Calculated properties

| compound | symmetry | case | theory | calculated min. direct gap [eV] |
|---|---|---|---|---|
| CaMg₅Se₆ (calcium magnesium selenide) | C2/m, monoclinic | (100) plane strained biaxially by +1%, remaining dimensions unchanged | PBE0 | 3.871 |
| 1T-PtS2 | P-3m1 | - | PBEsol0 | 2.386 |
| ScGaN₂ (scandium gallium nitride) | P2/m, monoclinic | biaxial ε∥ = +1.2%, (100) plane | LDA | 1.080 |
| MgCd₂Zn₄O₇ (magnesium cadmium zinc oxide) | Cm, monoclinic | biaxial ε∥ = +0.5%, (001) plane | r²SCAN+SOC | 1.411 |
| ScBiSe₃ (scandium bismuth selenide) | P2₁/m, monoclinic | - | DD-r²SCANH | 1.864 |
| Mg₂STe | P3m1, trigonal | pressurized to 2 GPa | HSE06 | 2.449 |
| TiZrS3Se | Cm | - | rVV10 | 0.332 |
| IKO₆Pt | P312, trigonal | - | WC | 1.435 |
| Mg₂CdZnSe₄ (magnesium cadmium zinc selenide) | Cm, monoclinic | biaxial ε∥ = -0.8%, (001) plane | rMGGAC | 2.949 |
| BaISe | Immm, orthorhombic | - | r²SCAN0 | 3.979 |
| ClHK₂S | P2₁/m, monoclinic | at the lattice parameters of K₂HSBr | r²SCANh | 4.574 |
| GeSb₂Se₄ | R-3m, rhombohedral | uniaxial strain ∥ [0001]: -0.75% | HSE06 | 0.369 |